Formula; Symmetry; Method; Remark; Relative permittivity ε_r (electronic contribution, averaged over directions)
LaSF; P4/nmm, no. 129; GGA-PBEsol; doubtful; 5.822